Calculated properties

| formula | space group | system | experimental value | method | result |
|---|---|---|---|---|---|
| Mg₂BN₂Cl | C2/c | - | - | diffusion Monte Carlo on cohesion (with LDA's fixed nodes, against r²SCAN) | cohesive energy correction ΔE_coh from diffusion quantum Monte Carlo -0.03 eV per atom |
| (112)-oriented YMn₂GeC surface | Cmcm | - | - | DFT (r2SCAN) | work function Φ 4.10 eV |
| cubic caesium perchlorate | - | - | - | DFT (r2SCAN) | elastic shear modulus 7 GPa; Young's modulus E 18 GPa |
| Nb₃SeS₃ | P2₁/m | - | - | DFT (r2SCAN) | volume per atom 19.9 Å³ per atom |
| Ag₂HgSiSe₂S₂ | C2 | - | - | DFT (r2SCAN) | formation energy -0.37 eV per atom |
| SrCaF₄ | I4₁/amd | - | - | diffusion Monte Carlo on cohesion (with LDA's fixed nodes) | E_coh (DMC) 5.38 eV per atom |
| C54-titanium disilicide | - | - | formation enthalpy = -42.9 kcal/mol (298 K) | revTPSS | formation energy -0.71 eV per atom |
| M'-type ytterbium orthotantalate | - | - | - | hybrid DFT (HSE06) | calculated minimum direct band gap 4.61 eV |
| (213̄0)-oriented WFe₂ surface | P6₃/mmc | - | - | DFT (r2SCAN) | specific surface energy 3.02 J/m^2 |
| Fe6CoGe | R-3m | (0001) surface | - | DFT (r2SCAN) | work function Φ 4.61 eV |
| CdAlSbS | Pca2₁ | - | - | r²SCAN+rVV10 | density 4.56 g cm⁻³; energy relative to the most stable decomposition products 46 meV/atom; energy of cohesion 3.28 eV per atom |
| Na6(PO4)2·H2O | C2/c | - | - | r²SCAN+rVV10 | density 2.77 g cm⁻³; energy relative to the most stable decomposition products -6 meV/atom; energy of cohesion 4.53 eV per atom |
| (001)-oriented FeAu₃ surface | P4/mmm | - | - | DFT (r2SCAN) | work function Φ 4.74 eV |
| BaS3 | P-421m | - | - | diffusion Monte Carlo on cohesion (with LDA's fixed nodes) | E_coh (DMC) 3.99 eV per atom |
| layered perovskite Na₂La₂Ti₃O₁₀ | - | - | - | DFT (r2SCAN) | total magnetic moment per atom 0.00 μ_B/atom |
| YNb₂O₅N | P1 | - | - | DFT (r2SCAN) | elastic shear modulus 72 GPa; Young's modulus E 187 GPa |